Formula; Symmetry; Case; Functional; Remark; Result; experiment
CaZn; Pm-3m; -; r²SCAN; -; K0 37 GPa; -
Zr4TaN4; #87; -; PBEsol; -; "R at 589 nm 61.90 %; real refractive index (589 nm) 2.795; optical extinction coefficient at a wavelength of 589 nm 3.866; real refractive index (193 nm) 2.273; optical extinction coefficient at a wavelength of 193 nm 1.662"; -
Cu2CrSe4; I-42m; +1% uniaxial strain along [001]; r2SCANh; -; calculated bandgap energy 0.78 eV; -
Ti8Co3Ag; P4/mmm; -; r²SCAN; -; "N(E) within ~0.4 eV of EF 0.740 states/eV per atom; spin polarization near the Fermi level 4.77 %; largest local magnetic moment (spin contribution) 1.233 μB"; -
Fe5Ni6Si; C2/m; -; PBEsol; -; magnetic moment per atom 1.24 μ_B/atom; -
C16H30Si2; #2; at 0.5 GPa; r2SCAN+D3(BJ); without LO-TO splitting; maximum zone-center phonon frequency (no LO-TO splitting) 3138 cm-1; -
CBr3F; #62; at 1.5 GPa; r2SCAN+D3(BJ); without LO-TO splitting; maximum zone-center phonon frequency (no LO-TO splitting) 1061 cm-1; -
InAl2P3; #12; at 0.5 GPa; LDA; doubtful; directionally averaged hole effective mass (harmonic mean) 0.317 m_0; -
Cd3SSe2; #156; -; PBEsol; -; CBM effective mass 0.06 m_0; -
α-NaFeO2; #166; -; r²SCAN; not the ground state; "density 4.376 g/cm^3; ⟨dNN⟩ 2.129 Å; cell length a 3.017 Å; lattice constant c 16.01 Å; mean bond length between the Fe site and its 6 nearest neighbours 2.055 Å"; "a = 3.019 Å (CsCl2I type); NaFeO2 (phase not stated): density 4.05 g/cm³"
Cu2SrSnSe4; I-42m; -; LAK; -; calculated minimum direct energy gap 0.884 eV; -
wurtz-stannite AgCd2GaS4; -; uniaxial [001] strain of -3.6%, laterally clamped; PBEsol+D3(BJ); -; CBM effective mass 0.14 m_0; -
LaY2RhPd2Al3; #38; uniaxial strain ∥ [001]: -1.5%; WC; -; N(E) within ~0.2 eV of EF 0.669 states/eV per atom; -
RuAl3; #194; (11-20) in-plane biaxial strain of +1%; r²SCAN; -; mean atomic volume 15.4 Å³/atom; -
C6H4Br2O2S; #7; -; r2SCAN+D3(BJ); -; "minimum first-shell coordination distance d_min of S 1.724 Å; longest S bond length in the first coordination shell 1.725 Å"; -
chrysene (C18H12); -; at 1.5 GPa; LDA; -; CBM effective mass 1.09 m_0; -